compound & symmetry & functional & net magnetic moment μ [Bohr magnetons per atom] \\
\hline
Ni3Ga3Ge4 & Im-3m & r²SCAN & 0.00 \\
BaPt$_{2}$Ag$_{2}$ & I4/mmm, #139 & PBE & 0.00 \\
Na$_{2}$ZrF$_{6}$ & Immm, #71 & r²SCAN & 0.00 \\
YSiCl$_{5}$ & C2/m, #12 & r2SCAN+D4 & 0.00 \\
Cs$_{2}$Zn$_{2}$O$_{3}$ & C2/m, #12 & r²SCAN & 0.00 \\
LaNi$_{2}$Th$_{2}$N$_{5}$ & Immm, #71 & PBEsol & 0.00 \\
W2B & I4/mcm & PBE & 0.00 \\
RbLu$_{4}$In$_{5}$ & P4/mmm, #123 & PBE & 0.00 \\
Fe$_{5}$GaSi$_{4}$ & R-3m, #166 & r²SCAN & 0.00 \\
Na$_{4}$O(SO$_{4}$) & I-4, #82 & r²SCAN & 0.00 \\
NiRhSb2Te2 & P21 & r²SCAN & 0.00 \\
BaCS3 & Pna21 & r2SCAN+rVV10 & 0.00 \\